First-principles data

According to r2SCAN, with a core hole, LiP2Rh2Tb (No. 164) has an average Rh 3d5/2 core-electron binding energy (CEBE) in the core-hole approach of 307.35 eV and a site-to-site spread in Rh 3d5/2 binding energy (max − min) of 0.00 eV. According to r2SCAN, with a core hole, LaP2Rh2 (No. 129) (element: Rh) has an average Rh 3d5/2 core-electron binding energy (CEBE) in the core-hole approach of 307.35 eV and a site-to-site spread in Rh 3d5/2 binding energy (max − min) of 0.54 eV. According to r2SCAN, with a core hole, Mg2PRh (No. 194) (element: Rh) has an average Rh 3d5/2 core-electron binding energy (CEBE) in the core-hole approach of 307.14 eV and a site-to-site spread in Rh 3d5/2 binding energy (max − min) of 0.00 eV.